Calculations on HfZrSe3Te (space group P3m1) (+2% biaxial strain in the (0001) plane) with r2SCAN+rVV10 (remark: without LO-TO splitting) yield a highest zone-center phonon of 242 cm-1.

With HISS, we obtain for L12-ordered Ni3Au (same cell size and shape as AuCu3) a lowest optical phonon at the zone centre (negative if imaginary) of 135.6 cm⁻¹.

Calculations on Pb3ZnMg2Se3Te3 (space group Cm) (same cell size and shape as Mg2ZnCd3Se3Te3) with r2SCAN meta-GGA yield a lowest optical phonon at the zone centre (negative if imaginary) of 32.50 cm⁻¹.

With HSE06 hybrid DFT, we obtain for Ga2MgSiN4 (space group I-42m) (-1.5% biaxial strain parallel to (001)) a calculated band gap of 4.4 eV.